First-principles data

1. Fe4Co [I4/mmm], (215) surface plane: r2SCAN work function Φ 4.13 eV
2. Mn6AlSi [C2/m], (010) surface plane: r2SCAN work function Φ 4.28 eV
3. Y3AlC3 [Pmma]: r²SCAN+D4 formation energy per atom -0.52 eV/atom
4. ordered InTe0.5S0.5 [P-6m2]: r²SCAN+rVV10 bulk modulus K 27 GPa
5. Ba2Ni5Ge4 [C2/m]: r²SCAN, with faces that a learned potential relaxed and DFT didn't E_form of a 5 nm particle from MLFF-relaxed slabs not re-relaxed in DFT -0.315 eV/atom
6. Ca4ReN4 [P-1]: r2SCAN net magnetization 0.00 μ_B/atom
7. ordered Sr0.75Ca0.25TiO3 [Pm], (12-1) surface plane: r2SCAN surface energy γ 1.27 J/m^2
8. half-Heusler MgCuBi [F-43m], (110) surface plane: PBEsol surface energy γ 0.73 J/m^2